ωB97X-D3(BJ) run on an intermediate of the gas-phase ligand exchange In(CH3)Cl2 + Al(CH3)3 → In(CH3)2Cl + Al(CH3)2Cl, singlet, with both the old and the new bonds finished: In–Cl separation for the bond that undergoes scission in the reaction = 2.52 Å, Mayer bond order for the indium–chlorine bond that undergoes cleavage in the reaction = 0.43, Al–C separation for the bond that undergoes scission in the reaction = 2.16 Å, Mayer bond order for the aluminum–carbon bond that undergoes cleavage in the reaction = 0.60, d(In–C) for the bond formed by the reaction = 2.30 Å, Mayer bond index of the In-C bond that the reaction creates = 0.55